Computed values

Formula	Case	Method	O vibrational frequency (lower of two transverse modes, frozen lattice) [cm⁻¹]	Higher frequency of the two O modes orthogonal to the reaction coordinate in a rigid host [cm⁻¹]
saddle point for O migration into the Ru(10$\bar{1}$0) surface	most weakly bound O adatom at a coverage of 14.4 atoms/nm² (10 per cell), the rest remaining adsorbed, between its most stable surface site and its most stable subsurface site within 2.15 Å of the surface	rev-vdW-DF2	504	609